First-principles data

DFT (PBEsol) predicts that a neutral Si vacancy defect (site 4 of 4) in ordered Zr0.5Ti0.5Si2 (Amm2) (30-atom simulation cell, with respect to the elemental phases) has a defect formation energy of 1.74 eV.

RPBE gives neutral antisite Pd on the Ir sublattice in IrPdGe (P4/nmm) (24-atom simulation cell, with respect to the elemental phases) (remark: doubtful: it includes the strain energy of another functional's geometry) a defect formation energy of -0.77 eV.